ZrRhPdAg (Pmmm) by HSE06 -> transverse speed of sound in a polycrystal 2.747 km/s, elastic Debye temperature 361.3 K
Ag2CuZn (C2/m) by PBEsol -> transverse speed of sound in a polycrystal 1.970 km/s, elastic Debye temperature 269.5 K
Cr3ReFe2Al2 (Fmmm) by r²SCAN -> transverse speed of sound in a polycrystal 3.946 km/s, elastic Debye temperature 571.8 K
BaSrPtI (P21/m) by PET-MAD-S 1.6 (machine-learned potential) -> transverse speed of sound in a polycrystal 1.536 km/s, elastic Debye temperature 156.2 K
HfSnGe2O8 (Pmmm) by PBEsol -> transverse speed of sound in a polycrystal 3.891 km/s, elastic Debye temperature 582.7 K
Cd4Te3Se (P-43m) by PET-OMAD-S (machine-learned potential) -> transverse speed of sound in a polycrystal 1.508 km/s, elastic Debye temperature 158.1 K
NbMo7C4 (P3m1) by PET-MAD-S 1.6 (machine-learned potential) -> transverse speed of sound in a polycrystal 3.416 km/s, elastic Debye temperature 487.6 K
Ga7N3Sb2As2 (P1) by PET-OMat-S (machine-learned potential) -> transverse speed of sound in a polycrystal 2.814 km/s, elastic Debye temperature 349.1 K